Simulation summary

At the HISS level, interstitial H near the interface of amorphous Al2O3 on bixbyite In2O3(001) (7.3 Å into the bixbyite In2O3 from interface 1, bonded to 1 O at charge +1, bonded to 2 In at charge -1) (remark: one site in one model; a metastable level in HSE06; the same calculation in HSE06 missed its lab check) shows a 0/-1 transition level above the VBM of bixbyite In2O3 of 2.81 eV.